Relaxed structures from a DFT study of these cases:
- a layer of atomic F on the Si-terminated PtSi(011) surface; axes b < a < c, 10.1 F atoms/nm²
- subsurface interstitial F under the Si-terminated PtSi(011) surface; axes b < a < c
- inward diffusion of F at the Si-terminated PtSi(011) surface; axes b < a < c
- outward diffusion of F at the Si-terminated PtSi(011) surface; axes b < a < c
- the transition state for diffusion of F into the Si-terminated PtSi(011) surface; axes b < a < c

They can include metastable forms, forms that only their symmetry keeps from distorting, and reference structures, such as a clean host or a free molecule. Many lattices were held, and may come from another functional. Learned potentials proposed many of the starting structures, and made any amorphous part.

A slab (8 F, 32 Pt and 32 Si atoms), relaxed in rev-vdW-DF2 with the first 20 atoms held:
72
Lattice="8.9815 0 0 -1.863 8.7861 0 0 0 24.9" pbc="T T F"
Si 0.197 2.176 5.5
Si 5.962 3.749 5.5
Si 3.756 6.569 5.5
Si 0.54 8.143 5.5
Pt 2.426 1.629 6.359
Pt 6.959 1.682 6.359
Pt 5.985 6.022 6.359
Pt 1.537 6.075 6.359
Pt -0.69 4.241 6.709
Pt 3.758 4.189 6.709
Pt -1.664 8.582 6.709
Pt 2.869 8.634 6.709
Si 4.755 2.121 7.567
Si 1.539 3.695 7.567
Si -0.667 6.514 7.567
Si 5.098 8.088 7.567
Si 1.659 0.991 8.597
Si 7.425 2.565 8.597
Si 5.218 5.384 8.597
Si 2.002 6.958 8.597
Pt 3.861 0.454 9.527
Pt 8.386 0.516 9.456
Pt 7.422 4.846 9.531
Pt 2.96 4.912 9.473
Pt 5.178 3.049 9.76
Pt -0.244 7.433 9.771
Pt 4.315 7.434 9.847
Pt 0.761 3.051 9.863
Si 6.162 0.947 10.559
Si 0.748 5.351 10.607
Si 2.994 2.556 10.731
Si 6.546 6.941 10.725
Si -0.152 1.452 11.692
Si 3.426 5.823 11.708
Si 6.641 4.257 11.764
Si 1.215 8.656 11.751
Pt 4.352 3.779 12.582
Pt -1.06 8.192 12.554
Pt 6.577 1.906 12.676
Pt -0.071 3.704 12.661
Pt 3.465 8.062 12.664
Pt 1.193 6.332 12.766
Pt 2.219 1.888 13.024
Pt 5.764 6.258 13.008
Si 2.176 4.245 13.741
Si 5.677 8.611 13.696
Si 4.456 1.372 13.794
Si -0.943 5.864 13.762
Si 7.977 3.103 14.806
Si 1.26 0.411 14.886
Si 2.489 7.529 14.879
Si 4.791 4.803 15.005
Pt 5.717 2.686 15.332
Pt 0.134 7.088 15.584
Pt 8.058 0.884 15.66
Pt 1.314 2.798 15.708
Pt 2.627 5.314 15.731
Pt 7.118 5.169 15.828
Pt 4.898 7.197 15.778
Pt 3.568 0.805 15.962
Si -0.028 4.198 17.099
Si 7.001 7.298 17.141
Si 3.544 8.612 17.189
Si 2.836 2.396 17.553
F -1.664 8.688 17.944
F 0.806 5.221 18.047
F 6.256 0.892 18.068
F 3.759 3.614 18.069
F 8.18 3.283 18.18
F 2.882 7.657 18.314
F 6.885 6.354 18.469
F 2.092 1.934 18.896

A slab (8 F, 32 Pt and 32 Si atoms), relaxed in rev-vdW-DF2 with the first 20 atoms held:
72
Lattice="8.9815 0 0 -1.863 8.7861 0 0 0 24.9" pbc="T T F"
Si 0.197 2.176 5.5
Si 5.962 3.749 5.5
Si 3.756 6.569 5.5
Si 0.54 8.143 5.5
Pt 2.426 1.629 6.359
Pt 6.959 1.682 6.359
Pt 5.985 6.022 6.359
Pt 1.537 6.075 6.359
Pt -0.69 4.241 6.709
Pt 3.758 4.189 6.709
Pt -1.664 8.582 6.709
Pt 2.869 8.634 6.709
Si 4.755 2.121 7.567
Si 1.539 3.695 7.567
Si -0.667 6.514 7.567
Si 5.098 8.088 7.567
Si 1.659 0.991 8.597
Si 7.425 2.565 8.597
Si 5.218 5.384 8.597
Si 2.002 6.958 8.597
Pt 3.854 0.451 9.522
Pt 8.399 0.514 9.466
Pt 7.423 4.847 9.521
Pt 2.958 4.916 9.478
Pt 5.173 3.044 9.764
Pt -0.234 7.43 9.793
Pt 4.304 7.445 9.83
Pt 0.751 3.058 9.852
Si 6.164 0.95 10.557
Si 0.74 5.342 10.626
Si 2.982 2.546 10.721
Si 6.544 6.951 10.672
Si -0.139 1.45 11.713
Si 3.414 5.825 11.716
Si 1.193 8.638 11.746
Si 6.651 4.277 11.761
Pt 4.375 3.765 12.565
Pt 3.433 8.097 12.641
Pt -1.059 8.166 12.606
Pt 6.6 1.905 12.659
Pt -0.101 3.707 12.688
Pt 1.186 6.311 12.799
Pt 5.716 6.322 12.886
Pt 2.18 1.865 12.986
Si 2.177 4.197 13.714
Si 5.67 8.649 13.705
Si 4.432 1.389 13.755
Si -0.987 5.882 13.768
Si 4.748 4.812 14.936
Si 2.454 7.585 14.871
Si 1.255 0.353 14.959
Si 8.046 3.229 14.962
Pt 5.728 2.688 15.252
Pt 8.054 0.943 15.67
Pt 1.353 2.827 15.717
Pt 6.94 5.227 15.721
Pt 2.599 5.371 15.666
Pt 4.837 7.278 15.701
Pt 0.146 6.936 15.772
Pt 3.524 0.833 15.921
Si 0.59 4.797 17.092
Si 6.95 7.314 17.09
Si 3.542 8.716 17.144
Si 2.892 2.427 17.55
F -1.673 8.668 17.941
F 6.284 1.025 17.968
F 3.949 3.541 18.023
F -0.634 4.157 17.96
F 2.94 7.798 18.327
F 1.567 5.123 18.36
F 6.678 6.364 18.383
F 2.157 1.99 18.902

A slab (8 F, 32 Pt and 32 Si atoms), relaxed in rev-vdW-DF2 with the first 20 atoms held:
72
Lattice="8.9815 0 0 -1.863 8.7861 0 0 0 24.9" pbc="T T F"
Si 0.197 2.176 5.5
Si 5.962 3.749 5.5
Si 3.756 6.569 5.5
Si 0.54 8.143 5.5
Pt 2.426 1.629 6.359
Pt 6.959 1.682 6.359
Pt 5.985 6.022 6.359
Pt 1.537 6.075 6.359
Pt -0.69 4.241 6.709
Pt 3.758 4.189 6.709
Pt -1.664 8.582 6.709
Pt 2.869 8.634 6.709
Si 4.755 2.121 7.567
Si 1.539 3.695 7.567
Si -0.667 6.514 7.567
Si 5.098 8.088 7.567
Si 1.659 0.991 8.597
Si 7.425 2.565 8.597
Si 5.218 5.384 8.597
Si 2.002 6.958 8.597
Pt 3.86 0.456 9.517
Pt 8.398 0.517 9.509
Pt 2.972 4.919 9.479
Pt 7.424 4.852 9.484
Pt 5.184 3.044 9.79
Pt 0.742 3.067 9.804
Pt -0.228 7.439 9.8
Pt 4.294 7.46 9.817
Si 6.154 0.947 10.616
Si 2.979 2.56 10.638
Si 0.733 5.34 10.608
Si 6.546 6.965 10.639
Si -0.149 1.406 11.749
Si 6.618 4.251 11.716
Si 3.41 5.834 11.724
Si 1.218 8.639 11.769
Pt -0.15 3.698 12.624
Pt 4.366 3.763 12.604
Pt 1.182 6.292 12.737
Pt 3.424 8.087 12.715
Pt -1.02 8.191 12.744
Pt 2.14 1.923 12.795
Pt 6.587 1.897 12.764
Pt 5.742 6.321 12.813
Si 4.375 1.396 13.718
Si 2.103 4.209 13.659
Si -1.02 5.835 13.727
Si 5.714 8.64 13.713
Si 4.764 4.835 14.838
Si 7.86 3.224 14.905
Si 1.035 0.326 15.237
Si 2.583 7.755 15.238
Pt 5.537 2.689 15.413
Pt 0.311 7.037 15.458
Pt 4.792 7.165 15.454
Pt 1.164 2.838 15.597
Pt 3.271 0.934 15.75
Pt 7.848 0.941 15.714
Pt 2.535 5.297 15.717
Pt 7.004 5.316 15.856
Si 3.464 3.171 16.601
Si 0.253 4.901 16.663
Si 5.953 6.75 17.471
F 3.579 3.355 18.202
F 0.32 4.803 18.278
F 6.754 7.893 18.286
F 8.045 1.996 18.409
F 5.01 6.115 18.613
F 5.747 0.956 18.918
Si 6.855 1.947 19.462
F 6.265 3.401 19.628
F 7.4 1.425 20.849

A slab (8 F, 32 Pt and 32 Si atoms), relaxed in rev-vdW-DF2 with the first 20 atoms held:
72
Lattice="8.9815 0 0 -1.863 8.7861 0 0 0 24.9" pbc="T T F"
Si 0.197 2.176 5.5
Si 5.962 3.749 5.5
Si 3.756 6.569 5.5
Si 0.54 8.143 5.5
Pt 2.426 1.629 6.359
Pt 6.959 1.682 6.359
Pt 5.985 6.022 6.359
Pt 1.537 6.075 6.359
Pt -0.69 4.241 6.709
Pt 3.758 4.189 6.709
Pt -1.664 8.582 6.709
Pt 2.869 8.634 6.709
Si 4.755 2.121 7.567
Si 1.539 3.695 7.567
Si -0.667 6.514 7.567
Si 5.098 8.088 7.567
Si 1.659 0.991 8.597
Si 7.425 2.565 8.597
Si 5.218 5.384 8.597
Si 2.002 6.958 8.597
Pt 3.85 0.463 9.52
Pt 8.404 0.519 9.481
Pt 2.967 4.919 9.507
Pt 7.425 4.857 9.507
Pt 5.192 3.043 9.752
Pt 0.745 3.072 9.827
Pt -0.221 7.429 9.799
Pt 4.291 7.46 9.807
Si 6.157 0.95 10.592
Si 6.541 6.964 10.624
Si 2.984 2.571 10.705
Si 0.751 5.346 10.654
Si -0.155 1.448 11.722
Si 6.615 4.252 11.743
Si 3.41 5.807 11.765
Si 1.177 8.644 11.751
Pt -0.12 3.74 12.632
Pt 4.359 3.704 12.554
Pt -1.066 8.147 12.594
Pt 3.4 8.11 12.647
Pt 6.605 1.901 12.723
Pt 5.679 6.305 12.746
Pt 1.201 6.298 12.847
Pt 2.108 1.89 12.94
Si 4.394 1.469 13.692
Si 2.269 4.203 13.746
Si -1.035 5.87 13.664
Si 5.64 8.558 13.707
Si 1.049 0.399 14.911
Si 7.843 3.339 14.878
Si 2.378 7.673 14.947
Pt 5.517 2.789 15.406
Pt 7.831 1.079 15.595
Pt 1.138 2.895 15.624
Pt 6.703 5.321 15.564
Pt 2.434 5.43 15.699
Pt -0.03 6.998 15.681
Pt 4.672 7.285 15.699
Pt 3.306 0.941 15.766
Si 4.539 4.751 16.424
Si 5.605 0.635 16.59
Si 0.414 4.873 17.028
Si 6.887 7.242 17.074
Si 2.269 2.033 17.601
F -0.78 4.092 17.819
F 6.692 8.669 17.84
F 4.675 4.906 18.027
F 5.618 0.594 18.202
F 1.274 5.324 18.337
F 7.065 6.373 18.425
F 3.089 3.064 18.5
F 1.418 1.268 18.711

A slab (8 F, 32 Pt and 32 Si atoms), relaxed in rev-vdW-DF2 with the first 20 atoms held:
72
Lattice="8.9815 0 0 -1.863 8.7861 0 0 0 24.9" pbc="T T F"
Si 0.197 2.176 5.5
Si 5.962 3.749 5.5
Si 3.756 6.569 5.5
Si 0.54 8.143 5.5
Pt 2.426 1.629 6.359
Pt 6.959 1.682 6.359
Pt 5.985 6.022 6.359
Pt 1.537 6.075 6.359
Pt -0.69 4.241 6.709
Pt 3.758 4.189 6.709
Pt -1.664 8.582 6.709
Pt 2.869 8.634 6.709
Si 4.755 2.121 7.567
Si 1.539 3.695 7.567
Si -0.667 6.514 7.567
Si 5.098 8.088 7.567
Si 1.659 0.991 8.597
Si 7.425 2.565 8.597
Si 5.218 5.384 8.597
Si 2.002 6.958 8.597
Pt 3.848 0.458 9.536
Pt 8.398 0.519 9.465
Pt 2.968 4.919 9.511
Pt 7.422 4.856 9.515
Pt 5.187 3.045 9.751
Pt 0.751 3.073 9.838
Pt -0.232 7.425 9.779
Pt 4.297 7.448 9.821
Si 6.157 0.947 10.575
Si 2.986 2.573 10.717
Si 0.756 5.358 10.653
Si 6.537 6.947 10.656
Si -0.158 1.457 11.696
Si 6.602 4.243 11.743
Si 3.412 5.803 11.767
Si 1.188 8.649 11.761
Pt -1.072 8.158 12.525
Pt -0.119 3.734 12.621
Pt 4.339 3.713 12.581
Pt 6.582 1.898 12.717
Pt 3.409 8.083 12.674
Pt 5.686 6.264 12.819
Pt 1.188 6.3 12.852
Pt 2.128 1.908 12.981
Si 4.406 1.458 13.714
Si -1.032 5.88 13.696
Si 5.65 8.532 13.672
Si 2.247 4.231 13.768
Si 1.061 0.436 14.827
Si 7.812 3.201 14.757
Si 2.442 7.595 14.954
Pt 5.526 2.779 15.458
Pt 7.824 0.982 15.589
Pt 1.116 2.83 15.642
Pt -0.012 7.148 15.566
Pt 6.934 5.211 15.734
Pt 3.374 0.901 15.798
Pt 2.451 5.354 15.751
Pt 4.761 7.169 15.762
Si 4.611 4.759 16.499
Si 5.635 0.562 16.63
Si -0.152 4.307 17.028
Si 6.964 7.308 17.089
Si 2.296 1.999 17.613
F 6.74 8.727 17.871
F 0.693 5.333 17.966
F 8.086 3.401 18.143
F 4.737 4.806 18.111
F 5.632 0.532 18.242
F 7.205 6.435 18.44
F 2.813 3.224 18.504
F 1.67 1.057 18.742

A slab (8 F, 32 Pt and 32 Si atoms), relaxed in rev-vdW-DF2 with the first 20 atoms held:
72
Lattice="8.9815 0 0 -1.863 8.7861 0 0 0 24.9" pbc="T T F"
Si 0.197 2.176 5.5
Si 5.962 3.749 5.5
Si 3.756 6.569 5.5
Si 0.54 8.143 5.5
Pt 2.426 1.629 6.359
Pt 6.959 1.682 6.359
Pt 5.985 6.022 6.359
Pt 1.537 6.075 6.359
Pt -0.69 4.241 6.709
Pt 3.758 4.189 6.709
Pt -1.664 8.582 6.709
Pt 2.869 8.634 6.709
Si 4.755 2.121 7.567
Si 1.539 3.695 7.567
Si -0.667 6.514 7.567
Si 5.098 8.088 7.567
Si 1.659 0.991 8.597
Si 7.425 2.565 8.597
Si 5.218 5.384 8.597
Si 2.002 6.958 8.597
Pt 3.852 0.455 9.516
Pt 8.403 0.513 9.467
Pt 7.423 4.848 9.512
Pt 2.969 4.912 9.488
Pt 5.184 3.037 9.786
Pt 0.737 3.068 9.828
Pt -0.226 7.431 9.795
Pt 4.286 7.454 9.825
Si 6.158 0.941 10.569
Si 0.743 5.344 10.617
Si 6.539 6.953 10.626
Si 2.978 2.566 10.673
Si -0.144 1.436 11.713
Si 3.404 5.826 11.74
Si 6.644 4.265 11.751
Si 1.216 8.652 11.759
Pt 4.391 3.774 12.617
Pt -1.032 8.148 12.594
Pt 6.607 1.9 12.673
Pt -0.131 3.707 12.7
Pt 3.404 8.103 12.721
Pt 1.181 6.292 12.783
Pt 5.699 6.327 12.786
Pt 2.135 1.915 12.876
Si 4.402 1.488 13.701
Si 2.154 4.195 13.721
Si -1.023 5.868 13.708
Si 5.698 8.615 13.661
Si 1.187 0.322 14.946
Si 8.044 3.229 15.014
Si 2.442 7.566 14.979
Si 4.644 4.678 15.056
Pt 5.722 2.607 15.426
Pt 6.874 5.211 15.64
Pt 4.824 7.196 15.572
Pt 3.456 0.864 15.725
Pt 7.973 0.932 15.661
Pt 2.514 5.333 15.7
Pt 0.098 6.913 15.707
Pt 1.322 2.757 15.752
Si 5.727 0.456 16.574
Si 6.907 7.301 17.001
Si 0.5 4.816 17.064
Si 2.293 2.253 17.908
F -0.736 4.2 17.924
F -1.775 8.646 17.897
F 5.686 0.347 18.179
F 2.76 0.738 18.281
F 3.545 3.184 18.29
F 1.433 5.273 18.327
F 6.595 6.34 18.277
F 1.168 2.524 19.016

A slab (8 F, 32 Pt and 32 Si atoms), relaxed in rev-vdW-DF2 with the first 20 atoms held:
72
Lattice="8.9815 0 0 -1.863 8.7861 0 0 0 24.9" pbc="T T F"
Si 0.197 2.176 5.5
Si 5.962 3.749 5.5
Si 3.756 6.569 5.5
Si 0.54 8.143 5.5
Pt 2.426 1.629 6.359
Pt 6.959 1.682 6.359
Pt 5.985 6.022 6.359
Pt 1.537 6.075 6.359
Pt -0.69 4.241 6.709
Pt 3.758 4.189 6.709
Pt -1.664 8.582 6.709
Pt 2.869 8.634 6.709
Si 4.755 2.121 7.567
Si 1.539 3.695 7.567
Si -0.667 6.514 7.567
Si 5.098 8.088 7.567
Si 1.659 0.991 8.597
Si 7.425 2.565 8.597
Si 5.218 5.384 8.597
Si 2.002 6.958 8.597
Pt 3.862 0.464 9.484
Pt 8.396 0.522 9.533
Pt 2.975 4.914 9.501
Pt 7.415 4.857 9.505
Pt 5.197 3.044 9.786
Pt 0.74 3.056 9.765
Pt -0.238 7.433 9.813
Pt 4.303 7.467 9.812
Si 6.162 0.956 10.627
Si 2.977 2.561 10.636
Si 0.721 5.327 10.616
Si 6.54 6.956 10.704
Si 3.408 5.876 11.712
Si 1.19 8.671 11.724
Si -0.134 1.417 11.781
Si 6.636 4.264 11.755
Pt -0.088 3.745 12.559
Pt 4.361 3.807 12.563
Pt 3.424 8.148 12.622
Pt 6.612 1.938 12.749
Pt -1.021 8.126 12.696
Pt 2.157 1.931 12.823
Pt 1.187 6.33 12.757
Pt 5.698 6.307 12.909
Si 4.417 1.533 13.728
Si 2.115 4.24 13.68
Si -1.019 5.7 13.731
Si 5.717 8.644 13.707
Si 2.373 7.634 14.841
Si 4.613 4.755 14.921
Si 1.058 0.391 14.998
Pt 1.118 2.813 15.433
Pt 0.135 7.053 15.435
Pt 4.631 7.282 15.53
Pt 5.655 2.717 15.585
Pt 7.87 1.02 15.724
Pt 2.479 5.305 15.667
Pt 3.369 0.966 15.772
Pt 6.78 5.409 15.764
Si 7.936 3.43 15.897
Si 5.608 0.5 16.623
Si 2.428 2.485 17.389
Si 5.777 6.638 17.532
Si 0.451 6.773 17.74
F 1.955 6.197 18.039
F 3.395 3.56 18.096
F 5.578 0.342 18.234
F 6.542 7.835 18.289
F -0.47 5.708 18.53
F 1.465 2.04 18.595
F 0.4 8.116 18.609
F 4.931 5.93 18.687

A slab (8 F, 32 Pt and 32 Si atoms), relaxed in rev-vdW-DF2 with the first 20 atoms held:
72
Lattice="8.9815 0 0 -1.863 8.7861 0 0 0 24.9" pbc="T T F"
Si 0.197 2.176 5.5
Si 5.962 3.749 5.5
Si 3.756 6.569 5.5
Si 0.54 8.143 5.5
Pt 2.426 1.629 6.359
Pt 6.959 1.682 6.359
Pt 5.985 6.022 6.359
Pt 1.537 6.075 6.359
Pt -0.69 4.241 6.709
Pt 3.758 4.189 6.709
Pt -1.664 8.582 6.709
Pt 2.869 8.634 6.709
Si 4.755 2.121 7.567
Si 1.539 3.695 7.567
Si -0.667 6.514 7.567
Si 5.098 8.088 7.567
Si 1.659 0.991 8.597
Si 7.425 2.565 8.597
Si 5.218 5.384 8.597
Si 2.002 6.958 8.597
Pt 3.856 0.455 9.501
Pt 8.407 0.52 9.49
Pt 2.968 4.915 9.508
Pt 7.419 4.856 9.498
Pt 5.184 3.043 9.79
Pt 0.738 3.075 9.806
Pt -0.224 7.433 9.804
Pt 4.295 7.455 9.808
Si 6.154 0.942 10.582
Si 0.742 5.349 10.633
Si 6.545 6.963 10.634
Si 2.98 2.565 10.672
Si -0.142 1.436 11.731
Si 6.609 4.273 11.737
Si 1.209 8.642 11.746
Si 3.41 5.815 11.755
Pt -0.153 3.735 12.609
Pt -1.032 8.156 12.639
Pt 6.599 1.896 12.69
Pt 4.386 3.767 12.654
Pt 3.419 8.104 12.666
Pt 1.191 6.304 12.806
Pt 5.696 6.335 12.785
Pt 2.147 1.905 12.857
Si 4.384 1.43 13.728
Si 2.126 4.178 13.727
Si -1.02 5.876 13.714
Si 5.692 8.621 13.681
Si 8.001 3.278 14.946
Si 1.184 0.376 15.004
Si 2.392 7.697 14.979
Si 4.609 4.728 15.085
Pt 5.692 2.651 15.385
Pt 1.247 2.88 15.589
Pt 6.839 5.249 15.63
Pt 4.771 7.266 15.587
Pt 7.953 0.991 15.653
Pt 2.492 5.428 15.651
Pt 0.069 6.94 15.723
Pt 3.384 0.977 15.878
Si 5.699 0.546 16.612
Si 6.875 7.304 17.016
Si 0.58 4.798 17.078
F -0.692 4.215 17.902
F -1.789 8.647 17.899
Si 2.833 1.731 18.101
F 5.829 0.45 18.214
F 1.531 5.187 18.339
F 6.566 6.335 18.285
F 1.366 2.269 18.514
F 3.837 2.896 18.57
F 3.054 0.479 19.083

A slab (8 F, 32 Pt and 32 Si atoms), relaxed in rev-vdW-DF2 with the first 20 atoms held:
72
Lattice="8.9815 0 0 -1.863 8.7861 0 0 0 24.9" pbc="T T F"
Si 0.197 2.176 5.5
Si 5.962 3.749 5.5
Si 3.756 6.569 5.5
Si 0.54 8.143 5.5
Pt 2.426 1.629 6.359
Pt 6.959 1.682 6.359
Pt 5.985 6.022 6.359
Pt 1.537 6.075 6.359
Pt -0.69 4.241 6.709
Pt 3.758 4.189 6.709
Pt -1.664 8.582 6.709
Pt 2.869 8.634 6.709
Si 4.755 2.121 7.567
Si 1.539 3.695 7.567
Si -0.667 6.514 7.567
Si 5.098 8.088 7.567
Si 1.659 0.991 8.597
Si 7.425 2.565 8.597
Si 5.218 5.384 8.597
Si 2.002 6.958 8.597
Pt 8.385 0.512 9.461
Pt 7.418 4.848 9.53
Pt 2.967 4.91 9.471
Pt 3.854 0.455 9.554
Pt -0.24 7.436 9.749
Pt 5.178 3.04 9.767
Pt 0.749 3.052 9.84
Pt 4.303 7.443 9.861
Si 6.16 0.947 10.578
Si 0.746 5.349 10.573
Si 2.98 2.561 10.719
Si 6.544 6.943 10.717
Si -0.126 1.442 11.698
Si 6.624 4.256 11.748
Si 3.423 5.853 11.718
Si 1.241 8.673 11.793
Pt -1.035 8.158 12.523
Pt -0.104 3.703 12.638
Pt 4.352 3.782 12.564
Pt 6.613 1.911 12.696
Pt 1.184 6.301 12.695
Pt 3.449 8.094 12.761
Pt 2.165 1.916 12.998
Pt 5.737 6.262 12.976
Si 2.126 4.242 13.75
Si -0.979 5.826 13.737
Si 5.77 8.624 13.68
Si 4.446 1.496 13.75
Si 8.006 3.214 14.873
Si 1.246 0.393 14.979
Si 4.787 4.732 14.962
Si 2.537 7.541 14.986
Pt 0.279 7.05 15.371
Pt 5.764 2.634 15.472
Pt 4.841 7.193 15.616
Pt 8.041 0.933 15.687
Pt 3.532 0.87 15.791
Pt 2.642 5.249 15.757
Pt 1.273 2.814 15.876
Pt 7.08 5.277 15.888
Si 5.8 0.468 16.642
Si -0.139 4.31 17.19
Si 6.165 6.682 17.556
Si 2.493 2.491 17.926
F 0.723 5.394 18.042
F 3.871 3.307 18.126
F 5.763 0.339 18.25
F 6.994 7.891 18.221
F 8.06 3.438 18.301
F 2.796 0.951 18.365
F 5.321 6.074 18.773
F 1.596 3.001 19.159

A slab (8 F, 32 Pt and 32 Si atoms), relaxed in rev-vdW-DF2 with the first 20 atoms held:
72
Lattice="8.9815 0 0 -1.863 8.7861 0 0 0 24.9" pbc="T T F"
Si 0.197 2.176 5.5
Si 5.962 3.749 5.5
Si 3.756 6.569 5.5
Si 0.54 8.143 5.5
Pt 2.426 1.629 6.359
Pt 6.959 1.682 6.359
Pt 5.985 6.022 6.359
Pt 1.537 6.075 6.359
Pt -0.69 4.241 6.709
Pt 3.758 4.189 6.709
Pt -1.664 8.582 6.709
Pt 2.869 8.634 6.709
Si 4.755 2.121 7.567
Si 1.539 3.695 7.567
Si -0.667 6.514 7.567
Si 5.098 8.088 7.567
Si 1.659 0.991 8.597
Si 7.425 2.565 8.597
Si 5.218 5.384 8.597
Si 2.002 6.958 8.597
Pt 3.851 0.461 9.502
Pt 7.421 4.874 9.475
Pt 8.402 0.53 9.597
Pt 2.978 4.921 9.552
Pt 0.737 3.061 9.712
Pt 5.208 3.036 9.803
Pt -0.233 7.443 9.849
Pt 4.285 7.48 9.767
Si 2.969 2.553 10.607
Si 0.736 5.353 10.627
Si 6.522 6.964 10.641
Si 6.149 0.944 10.677
Si 6.613 4.259 11.738
Si -0.163 1.452 11.839
Si 3.412 5.852 11.767
Si 1.144 8.648 11.755
Pt -0.099 3.857 12.37
Pt 4.404 3.743 12.583
Pt 3.37 8.138 12.628
Pt 6.589 1.896 12.816
Pt 2.145 1.952 12.783
Pt 5.714 6.35 12.781
Pt 1.164 6.34 12.885
Pt -1.05 8.196 12.874
Si 2.164 4.213 13.612
Si 4.369 1.475 13.781
Si -1.089 5.747 13.763
Si 5.665 8.642 13.848
F -0.086 2.978 14.718
Si 2.333 7.402 14.897
Si 4.675 4.46 14.99
Si 1.159 0.263 15.18
Pt 4.646 7 15.356
Pt 5.755 2.408 15.659
Pt 2.523 5.094 15.709
Pt 6.839 5.081 15.738
Pt 3.388 0.763 15.8
Pt 0.114 6.732 15.765
Pt 7.958 0.555 16.177
Si 7.991 3.029 16.17
Si 5.595 0.139 16.547
Pt 1.423 2.668 16.585
Si 7.309 7.495 17.217
Si 0.743 4.929 17.453
F 6.29 6.542 18.061
F -0.876 8.185 18.45
Si 2.703 2.41 18.472
F 3.989 3.376 18.483
F -0.481 4.794 18.515
F 1.88 5.517 18.471
F 3.311 0.951 18.795
F 1.831 2.776 19.766

A slab (8 F, 32 Pt and 32 Si atoms), relaxed in rev-vdW-DF2 with the first 20 atoms held:
72
Lattice="8.9815 0 0 -1.863 8.7861 0 0 0 24.9" pbc="T T F"
Si 0.197 2.176 5.5
Si 5.962 3.749 5.5
Si 3.756 6.569 5.5
Si 0.54 8.143 5.5
Pt 2.426 1.629 6.359
Pt 6.959 1.682 6.359
Pt 5.985 6.022 6.359
Pt 1.537 6.075 6.359
Pt -0.69 4.241 6.709
Pt 3.758 4.189 6.709
Pt -1.664 8.582 6.709
Pt 2.869 8.634 6.709
Si 4.755 2.121 7.567
Si 1.539 3.695 7.567
Si -0.667 6.514 7.567
Si 5.098 8.088 7.567
Si 1.659 0.991 8.597
Si 7.425 2.565 8.597
Si 5.218 5.384 8.597
Si 2.002 6.958 8.597
Pt 8.373 0.507 9.48
Pt 2.972 4.917 9.513
Pt 3.852 0.452 9.633
Pt 7.404 4.851 9.574
Pt -0.22 7.42 9.705
Pt 0.71 3.061 9.811
Pt 5.183 3.055 9.754
Pt 4.273 7.453 9.82
Si 6.134 0.95 10.609
Si 0.744 5.348 10.6
Si 2.975 2.591 10.664
Si 6.508 6.943 10.652
Si -0.175 1.496 11.733
Si 6.596 4.246 11.798
Si 3.39 5.918 11.775
Si 1.224 8.678 11.885
Pt -1.14 8.146 12.328
Pt 4.321 3.79 12.592
Pt 6.55 1.881 12.719
Pt -0.108 3.741 12.669
Pt 1.158 6.315 12.741
Pt 2.138 1.968 12.924
Pt 5.62 6.331 12.898
Pt 3.317 8.127 13.082
Si -1.054 5.865 13.589
Si 5.764 8.678 13.739
Si 4.373 1.533 13.899
Si 2.11 4.277 13.858
Si 4.804 4.848 14.944
F -0.276 8.085 14.912
Si 1.456 0.968 15.015
Si -0.63 3.44 15.115
Pt 5.932 2.782 15.38
Si 2.527 7.644 15.43
Pt 8.193 1.156 15.669
Pt 7.035 5.336 15.668
Pt 5 7.343 15.705
Pt 2.737 5.357 15.861
Pt 3.665 1.08 16.102
Pt 1.533 2.98 16.386
Pt 0.282 6.577 16.499
Si 6.001 0.666 16.594
Si 6.971 7.103 17.374
Si 0.737 4.779 17.794
F -1.776 8.568 18.051
Si 2.466 2.214 18.45
F -0.579 4.17 18.508
F 2.9 0.639 18.572
F 6.42 6.266 18.637
F 3.787 3.001 18.917
F 1.719 5.134 19.028
F 1.39 2.353 19.629

A slab (8 F, 32 Pt and 32 Si atoms), relaxed in rev-vdW-DF2 with the first 20 atoms held:
72
Lattice="8.9815 0 0 -1.863 8.7861 0 0 0 24.9" pbc="T T F"
Si 0.197 2.176 5.5
Si 5.962 3.749 5.5
Si 3.756 6.569 5.5
Si 0.54 8.143 5.5
Pt 2.426 1.629 6.359
Pt 6.959 1.682 6.359
Pt 5.985 6.022 6.359
Pt 1.537 6.075 6.359
Pt -0.69 4.241 6.709
Pt 3.758 4.189 6.709
Pt -1.664 8.582 6.709
Pt 2.869 8.634 6.709
Si 4.755 2.121 7.567
Si 1.539 3.695 7.567
Si -0.667 6.514 7.567
Si 5.098 8.088 7.567
Si 1.659 0.991 8.597
Si 7.425 2.565 8.597
Si 5.218 5.384 8.597
Si 2.002 6.958 8.597
Pt 8.417 0.532 9.516
Pt 2.962 4.912 9.489
Pt 7.423 4.878 9.513
Pt 3.832 0.463 9.601
Pt 5.219 3.018 9.662
Pt 0.728 3.093 9.84
Pt -0.209 7.425 9.807
Pt 4.274 7.466 9.831
Si 6.157 0.96 10.628
Si 6.554 7.003 10.619
Si 2.932 2.526 10.689
Si 0.772 5.365 10.698
Si 6.599 4.318 11.74
Si 3.429 5.826 11.748
Si -0.152 1.482 11.769
Si 1.199 8.709 11.854
Pt 4.386 3.611 12.22
Pt -0.201 3.786 12.634
Pt 5.709 6.418 12.736
Pt -1 8.258 12.689
Pt 6.57 1.872 12.789
Pt 3.361 8.087 12.76
Pt 1.213 6.274 12.922
Pt 2.141 2.047 13.04
Si -1.102 5.917 13.72
Si 5.61 8.575 13.782
Si 4.393 1.602 13.87
Si 2.065 4.313 14.069
F 3.898 4.72 14.288
Si 7.828 3.25 14.864
Si 1.105 0.566 14.975
Si 2.36 7.663 15.057
Pt -0.072 7.171 15.569
Pt 7.832 1.008 15.706
Pt 5.591 2.753 15.703
Pt 1.081 2.921 15.737
Pt 6.869 5.269 15.772
Pt 3.341 0.995 15.996
Pt 4.726 7.236 15.981
Si 4.413 4.785 16.125
Pt 2.153 5.51 16.163
Si 5.635 0.561 16.718
Si 6.957 7.396 17.133
Si -0.105 4.498 17.151
F -1.76 8.773 17.975
F 7.933 3.535 18.062
Si 2.844 1.817 18.206
F 0.47 5.445 18.35
F 6.849 6.435 18.451
F 3.808 3.065 18.594
F 1.407 2.299 18.755
F 3.275 0.638 19.221
